First-principles data

cadmium diphosphide (CdP2) in P63/mmc; Boltzmann transport at a constant relaxation time (r2SCAN's bands fitted to HSE06's, with spin-orbit coupling); Fermi surface complexity factor at a hole concentration of 10²¹ cm⁻³ and 600 K: 8.0
HgP2 in P63/mmc; Boltzmann transport at a constant relaxation time (r2SCAN's bands fitted to HSE06's, with spin-orbit coupling); Fermi surface complexity factor at a hole concentration of 10²¹ cm⁻³ and 600 K: 14.1